WC predicts that Nb3Cr (Fm-3m) has a density of states within about 0.4 eV of the Fermi level of 1.244 states/eV per atom.
r2SCAN gives Ba4PdSeI2 (P2/m) a density of states within about 0.4 eV of the Fermi level of 0.686 states/eV per atom.